DFT results

bare Cu(111), Ge atom (in F3Ge; bonded to 3 F, and to Cu of the surface) of reacted GeF4 (split into F3Ge (on Cu) and F (on Cu)), coverage 1.14 per nm² by r2SCAN ΔSCF on r2SCAN+rVV10 geometries (remark: not checked against measurements; a 3p hole stands in for the 3d one; other products may be lower) => Ge 3d5/2 CLS relative to Ge coordinated to 4 F in an isolated GeF₄ molecule, with the pre-adsorption surface work function added -5.76 eV, Ge 3d5/2 binding-energy shift excluding final-state relaxation, with the pre-adsorption surface work function added (reference: Ge bonded to 4 F in gas-phase GeF₄) -2.19 eV, screening contribution to the Ge 3d5/2 binding energy shift with respect to Ge bound to 4 F in gaseous GeF₄, with the work function of the adsorbate-free surface added -3.57 eV